* CuNi5In2 in Amm2: SevenNet-l3i5 (machine-learned potential) transverse wave speed c_T in a polycrystalline solid 2.010 km s⁻¹, elastic-constant Debye temperature T_D 285.8 K
* tetragonal LiRaAgAs2 in I-4m2, No. 119, (100) surface, 9.2 Å film: DFT-PBEsol surface energy per unit area 0.78 J/m^2
* tetragonal YScIn2N4 in P4mm, No. 99: DFT-PBEsol (remark: without LO-TO splitting) highest Γ-point phonon frequency 607 cm⁻¹
* MoFe2Pt3 in P4/mmm, (110) surface, 3.8 Å film: HSEsol (remark: doubtful) DOS within ~0.2 eV of E_F 0.326 states/eV per atom
* orthorhombic PtNi2B in Cmcm, No. 63: MS0 DOS within ~0.2 eV of E_F 0.562 states/eV per atom
* tetragonal CdZn4SSe4 in I-4m2, No. 119: r2SCAN+D4 theoretical maximum bandgap in the neighbourhood of the Fermi energy 1.673 eV, theoretical HOMO-LUMO gap 1.673 eV
* MgSc2Br6 in C2/m: N12 DOS within ~0.2 eV of E_F 0.676 states/eV per atom
* tetragonal SrCo2GeP in I4mm, No. 107, neutral phosphorus antisite on the cobalt site (PCo), 25-atom cell: DFT-PBEsol DOS within ~0.4 eV of E_F 0.556 states/eV per atom
* trigonal Ti10Si7 in P-31m, No. 162, silicon-site arsenic (AsSi) (12-fold site), 1 in 14: DFT-HSE06 DOS within ~0.4 eV of E_F 0.452 states/eV per atom
* InAl3AsSb3 in Cm: DFT-PBEsol directional harmonic mean hole mass ⟨1/m_h*⟩⁻¹ 0.133 m_0, Hill shear modulus 28.23 GPa, modulus of elasticity (Hill average) 72.10 GPa, Poisson's ratio (Voigt–Reuss–Hill average) 0.277, empirically predicted hardness H_V 4.263 GPa
* Hf4NbCN4 in R3m, neutral H interstitial, 30-atom cell: DFT-PBEsol (remark: doubtful: it relaxed to a cell whose proportions differ from the given one's by over 8%) DOS within ~0.4 eV of E_F 0.296 states/eV per atom
* orthorhombic MoIr2 in Pnma, No. 62: DFT-PBEsol E_f -0.35 eV per atom
* tetragonal Zn3Ga2Ge3N8 in P-4, No. 81: DFT-HSE06 (remark: doubtful: it includes the strain energy of another functional's geometry) E_f -0.33 eV per atom
* MnSe in Amm2, As substituting for Se (5-fold site), 1 in 12: DFT-HSE06 substitution energy E_sub 2.06 eV
* SrVO3 in P21/m: HSEsol maximum local spin moment 0.801 Bohr magnetons
* tetragonal InGaSb2 in I-42d, No. 122: DFT-r2SCAN V/N 31.9 Å^3/atom